Simulation summary

LaYO3 (space group R-3, no. 148)
functional: r2SCAN
bulk modulus B_0: 126 GPa

Ba2SrTi2O7 (space group Cmmm)
functional: rigid-ion Morse (force field)
bulk modulus B_0: 125 GPa